Simulation summary

Compound	Case	Functional	Remark	Result
chlorinated monoclinic HfO2(-111), with 2.3 terminal Cl and 6.9 bridging Cl per nm²	recoil ejection of O from the surface, kick 50° from the outward normal at a random open azimuth to the O atom, which has 3 O-Hf bonds to the surface and lies 2.20 Å below the highest atom, 1.31 nm² cell at 0 K	r2SCAN molecular dynamics	not checked against measurements; may be off, as the trajectory didn't conserve energy well; it probably has to squeeze past another atom	critical recoil energy 13.5 eV; ratio of threshold recoil energy to frozen-atom removal energy 1.46
hydroxylated anatase TiO2(001), with 4.7 terminal OH per nm²	recoil ejection of OH from the surface, kick along the outward normal to the group OH as a whole, which has 1 O-Ti bond to the surface and whose O lies 0.75 Å below the highest atom, 1.28 nm² cell at 0 K	r2SCAN molecular dynamics	not checked against measurements; the threshold for a recoil of one of its atoms alone could be quite different	critical recoil energy 5.60 eV; ratio of threshold recoil energy to frozen-atom removal energy 1.08
HF-dosed clean amorphous InGaZnO$_{4}$, 1.7 HF/nm²	recoil ejection of F from the surface, T = 0 K, cell area A = 1.16 nm², outward recoil ⊥ surface, F bound to 1 surface Ga, height −0.36 Å relative to the topmost atom	r2SCAN molecular dynamics	not checked against measurements; a learned potential made the glass	critical recoil energy 6.33 eV; ratio of threshold recoil energy to frozen-atom removal energy 1.12
W(110), with half a layer of O in threefold hollows (2×1)	recoil ejection of WO from the surface, kick along the outward normal to the group WO as a whole with ligands that it shared with its neighbours, which has 10 W-W and 2 O-W bonds to the surface and whose W lies 1.20 Å below the highest atom, 1.13 nm² cell at 0 K	r2SCAN molecular dynamics	this method missed its lab check on differences between elements' cohesive energies; the threshold for a recoil of one of its atoms alone could be quite different	threshold recoil energy (at which the W leaves as W) 10.5 eV